According to HSE06-D3(BJ)//r²SCAN+rVV10 with a CCSD(T) cluster correction, the etch step (*N)2(*NH)Si(OH) + H2O(g) + H2O(g) → (*N)(*NH)Si(OH)2 + *NH + H2O(g) (H2O breaking the Si-N back bond (to *N), with a second H2O as the proton's relay) on (0001) surface of β-Si$_3$N$_4$ terminated by NH$_2$ (6.0 nm⁻²) and NH (6.0 nm⁻²) (1.50 nm² slab model) (remark: not checked against measurements) has a ΔE$_{ads}$ of the co-adsorbed reactant pair (negative if favorable) of -0.96 eV, an overall reaction energy (isolated reactants to isolated products) of 1.02 eV and a reaction energy from separated reactants to adsorbed products of 0.71 eV.
According to HSE06-D3(BJ)//r²SCAN+rVV10 with a CCSD(T) cluster correction, the etch step (*O)2Si(CH3)2 + HF(g) + NH3(g) → (*O)SiF(CH3)2 + *OH + NH3(g) (HF breaking the Si-O back bond, with NH3 as the proton's relay) on amorphous SiO$_2$ with a surface Si-CH$_3$ density of 4.1 nm⁻² (1.45 nm² slab cell, reaction at the Si with starting bonds of 1.64 and 1.65 Å to O and 1.84 and 1.85 Å to C, of which the 1.64 Å one is cleaved) (remark: not checked against measurements; one patch of a glass that a learned potential made; one site of one small amorphous model) has a ΔE$_{ads}$ of the co-adsorbed reactant pair (negative if favorable) of -1.08 eV.
According to RPBE//r²SCAN+rVV10, the etch step (*Si)(*SiH)2SiF + HF(g) + H2O(g) → (*Si)(*SiH)SiF2 + *SiH2 + H2O(g) (HF breaking the Si-Si chain bond, with H2O as the proton's relay) on Si(110) with a single hydrogen atom chemisorbed on each first-layer silicon atom (1.25 nm² slab model) (remark: not checked against measurements) has a ΔE$_{ads}$ of the co-adsorbed reactant pair (negative if favorable) of -0.38 eV, an overall reaction energy (isolated reactants to isolated products) of 0.26 eV, a reaction energy from separated reactants to adsorbed products of 0.21 eV and an energy required to desorb the volatile reaction product of 0.05 eV.
According to rev-vdW-DF2//r²SCAN+rVV10, the etch step (*Ge)(*GeH)Ge(OH)2 + H2O(g) + NH3(g) → (*Ge)Ge(OH)3 + *GeH2 + NH3(g) (H2O breaking the Ge-Ge chain bond, with NH3 as the proton's relay; once the site has reacted with 1 H2O) on Ge(110) with a single hydrogen atom chemisorbed on each first-layer germanium atom (1.36 nm² slab model) (remark: not checked against measurements) has a ΔE$_{ads}$ of the co-adsorbed reactant pair (negative if favorable) of -0.96 eV, an overall reaction energy (isolated reactants to isolated products) of 0.53 eV, a reaction energy from separated reactants to adsorbed products of 0.34 eV and an energy required to desorb the volatile reaction product of 0.19 eV.
At the rev-vdW-DF2//r²SCAN+rVV10 level, the etch step *Hf + *OH + HF(g) + HF(g) → *Hf-F + HF(g) + H2O(g) (HF turning OH into H2O, with a second HF as the proton's relay) on hydroxylated monoclinic HfO$_2$ (001) slab, 7.6 bridging OH per nm² (A = 1.06 nm² per surface cell) (remark: not checked against measurements) shows a pre-reaction coadsorption energy of both molecules, negative when bound of -1.21 eV, an overall reaction energy, separated reactants to separated products of 0.11 eV, an energy of the separated products relative to the separated reactants, at the most favourable site found of -0.43 eV and a reaction energy from the separated reactants to the adsorbed products, before desorption of -1.63 eV.
At the r²SCAN+rVV10 level, the etch step *Al + *NH2 + HF(g) + NH3(g) → *Al-F + NH3(g) + NH3(g) (HF turning NH2 into NH3, with NH3 as the proton's relay) on slab of AlN(10$\bar{1}$0) with one NH$_2$ adsorbed at each top-layer Al site and one H at each top-layer N site (0.93 nm² slab model) (remark: not checked against measurements) shows a ΔE$_{ads}$ of the co-adsorbed reactant pair (negative if favorable) of -1.23 eV, an overall reaction energy (isolated reactants to isolated products) of -1.44 eV and a reaction energy from separated reactants to adsorbed products of -1.53 eV.
At the RPBE//r²SCAN+rVV10 level, the etch step *Zn + *SH + HF(g) + H2O(g) → *Zn-F + H2O(g) + H2S(g) (HF turning SH into H2S, with H2O as the proton's relay) on zinc-blende ZnS(110) with H$_2$S at 1:1 to the top-layer Zn, one third of it dissociated into SH and H (A = 1.22 nm² per surface cell) (remark: not checked against measurements; the reference surface relaxed to a lower form) shows a pre-reaction coadsorption energy of both molecules, negative when bound of -0.51 eV and an energy of the separated products relative to the separated reactants, at the most favourable site found of -0.08 eV.
At the HSE06-D3(BJ)//r²SCAN+rVV10 level, the etch step (*Ge)2(*GeH)Si(OH) + HF(g) + HF(g) → (*Ge)2(*GeH)SiF + HF(g) + H2O(g) (HF replacing OH, with a second HF as the proton's relay) on Si0.5Ge0.5(100), with OH on each dimer's Si and H on its Ge, on alternate sides of the row (at the Si that starts bonded to O at 1.66, Ge at 2.39, Ge at 2.39 and Ge at 2.46 Å, whose 1.66 Å bond breaks, 1.22 nm² cell) (remark: not checked against measurements; one random arrangement of the alloy) shows a ΔE$_{ads}$ of the co-adsorbed reactant pair (negative if favorable) of -1.29 eV.
At the r²SCAN+rVV10 level, the etch step (*NH)2(*O)SiF + HF(g) + H2O(g) → (*NH)(*O)SiF2 + *NH2 + H2O(g) (HF breaking the Si-N back bond, with H2O as the proton's relay) on Si$_2$N$_2$O (amorphous, surface groups per nm²: 1.7 NH$_2$, 3.4 OH, 3.4 NH) (Si site with initial bond lengths Si–F 1.59 Å, Si–O 1.64 Å, Si–N 1.69 and 1.71 Å, 1.71 Å bond cleaved, 1.18 nm² cell) (remark: not checked against measurements; a proton is already shared or passed in the adsorbed state; one patch of a glass that a learned potential made; one site of one small amorphous model; the surface is metastable, as it has a lower form) shows a ΔE$_{ads}$ of the co-adsorbed reactant pair (negative if favorable) of -1.68 eV.
According to r²SCAN+rVV10, the etch step *Ga + *NH2 + HCl(g) + H2O(g) → *Ga-Cl + H2O(g) + NH3(g) (HCl turning NH2 into NH3, with H2O as the proton's relay) on GaN(10-10), with one NH2 on each top Ga and one H on each top N (0.99 nm² cell) (remark: not checked against measurements) has a ΔE$_{ads}$ of the co-adsorbed reactant pair (negative if favorable) of -1.12 eV, an overall reaction energy (isolated reactants to isolated products) of -1.03 eV, a ΔE on going from isolated reactants to isolated products at the preferred site among those tested of -1.14 eV, a reaction energy from separated reactants to adsorbed products of -2.04 eV and a ΔE for desorbing both volatile reaction products of 1.01 eV.
According to HSE06-D3(BJ)//r²SCAN+rVV10, the etch step *GeF + *O + HF(g) + HF(g) → *GeF-F + *O-H + HF(g) (HF splitting its H-F bond over GeF and O, with a second HF as the proton's relay) on fluorinated rutile GeO$_2$(110) slab with a terminal F density of 5.6 nm⁻² and a bridging F density of 5.6 nm⁻² (1.07 nm² slab model) (remark: not checked against measurements; sensitive to the slab's thickness) has a ΔE$_{ads}$ of the co-adsorbed reactant pair (negative if favorable) of -0.64 eV.